compound, symmetry, case, functional, result
Ga5AlO9, P-3, -, r²SCAN+rVV10, bulk modulus 243 GPa
Sr2ScSbO6, P21/c, -, r2SCAN, shear modulus 89 GPa; Young's modulus 224 GPa
Sr2FeTiO6, R-3m, -, r²SCAN+U, volume 11.7 Å³ per atom
Li2AlF5, Cmcm, -, r2SCAN, volume 10.7 Å³ per atom
CsYO2, P63/mmc, -, r²SCAN+rVV10, volume 18.2 Å³ per atom
(103)-oriented YAgHfSe4 surface, P4122, -, r2SCAN, surface energy 0.60 J/m²
ZrTa5C6, C2/m, -, r2SCAN, density 12.99 g/cm³; energy above competing phases 1 meV/atom; cohesive energy 8.35 eV/atom; states at Fermi level 0.30 per eV per atom
Zr2AgH3, P4/nmm, (103) surface, r2SCAN, work function 3.98 eV
scheelite-type ZrSiO4, -, -, DD-RSH-CAM with spin-orbit coupling, calculated excess of the least direct gap over the band gap by DD-RSH-CAM 0.11 eV
NiGaSn, R-3m, -, r2SCAN, energy of formation -0.23 eV per atom
CuBe2GaSe4, I-42m, -, r2SCAN, bulk modulus 75 GPa
ZnInGaSnN4, I-4, -, r2SCAN, density 6.58 g/cm³; energy above competing phases 21 meV/atom; cohesive energy 3.85 eV/atom